Calculated properties

Task: estimate the G0W0@ωB97X-D3(BJ)//ωB97X-D3(BJ) result for gaseous SiCl2Br2 (name: dibromodichlorosilane) (remark: not checked against measurements).
Answer: ionisation energy of occupied level 10, counted from the highest, degenerate levels grouped 24.8 eV, ionisation energy of occupied level 11, counted from the highest, degenerate levels grouped 25.7 eV and ionisation energy of occupied level 12, counted from the highest, degenerate levels grouped 26.8 eV

Task: estimate the r2SCAN result for an O atom (bonded to 2 In and 2 Zn; 2.84 Å from the defect) at an O vacancy holding one H (charge -1; as H on metal; the missing O was bonded to 2 In and 2 Zn; nearest metals Zn at 2.0 Å, In at 2.0 Å, Zn at 2.2 Å, In at 2.4 Å and Zn at 3.1 Å) in amorphous In-Ga-Zn-O (In:Ga:Zn = 5:1:6) (remark: not checked against measurements; a learned potential made the glass; it may ionize in a larger cell; metals trap two of the electrons, and in HSE06 such forms are almost never as stable as charge +1; without the cell's charged background, about 0.2 eV higher per unit of positive charge; with the core hole its sign may differ).
Answer: initial-state O 1s core-level shift (CLS) from the mean O binding energy in the defect-free film 0.11 eV and defect-induced initial-state shift in the O 1s binding energy of the same atom 0.09 eV

Task: estimate the HSE06 result for interstitial H near the interface of SiO2 on relaxed Si0.5Ge0.5(001) (Si0.5Ge0.5 side of interface 1, 0.3 Å in, coordinated by 2 Si when charged +1 and by 1 Si when charged -1) (remark: one site in one model; shallow levels aren't counted).
Answer: equilibrium charge state with EF = E_VBM of Si0.5Ge0.5 1 e and stable defect charge state at EF = EC of Si0.5Ge0.5 -1 e

Task: estimate the r2SCAN result for AlCTi2 (P6_3/mmc, No. 194) (MAX phase, relaxed shear along [2-1-10] on (0001)).
Answer: strain energy at 15.8% shear strain 102.0 meV per atom and strain energy at 17.5% shear strain 118.7 meV per atom

Task: estimate the HSE06-D3//r²SCAN+rVV10 result for EtOH adsorbed on bare Si(111), with adatoms and rest atoms (2×2) (adsorbed as the whole molecule, 0.65 per square nanometre) (remark: the same calculation in r2SCAN+rVV10 missed its lab check).
Answer: adsorption energy E_ads (negative = exothermic) -0.73 eV

Task: estimate the HSE06 on r²SCAN geometries result for a Ga atom (bonded to 4 O; 3.42 Å from the defect) at interstitial H (charge -1; as a hydroxyl; nearest metals Ga at 2.3 Å, Ga at 2.6 Å, In at 2.6 Å, In at 2.9 Å and Ga at 3.1 Å) in a-In-Ga-O (cation ratio In:Ga = 1:1) (remark: such values missed their lab check; a learned potential made the glass; metals trap two of the electrons, and in HSE06 such forms are almost never as stable as charge +1; includes a lasting rearrangement of the glass).
Answer: ⁷¹Ga quadrupole coupling C_Q (eQV_zz/h) 12.7 MHz

Q: What does LAK on r²SCAN geometries give for an O atom (bonded to 3 In and 1 Zn; 3.66 Å from the defect) at interstitial H (charge +1; as a hydroxyl; nearest metals In at 2.6 Å, In at 2.7 Å, In at 2.7 Å, Zn at 2.8 Å and In at 2.9 Å) in amorphous In-Zn oxide (In:Zn = 2:1) (remark: such values missed their lab check; a learned potential made the glass; includes a lasting rearrangement of the glass)?
A: The ¹⁷O quadrupolar coupling constant C_Q is 2.12 MHz.

Q: What does optB88-vdW//rev-vdW-DF2 give for atomic Cl adsorbed on Si-terminated CoSi2(111) precovered with 3.4 acac per nm² (1.49 nm² cell, acac: acetylacetonate) (remark: the same calculation in rev-vdW-DF2 missed its lab check on clean surfaces; the surface itself rearranges; the layer has a lower arrangement that the search missed)?
A: The E_ads (negative if bound) is -3.59 eV.